Computed values

At the r²SCAN level, tetragonal chromium tetrafluoride [I41md] shows an energy separation between spin-up and spin-down conduction band minima of 0.00 eV.
According to PBEsol, trigonal CuLiMgS2 [P3m1] has a mean atomic volume of 15.2 A^3/atom.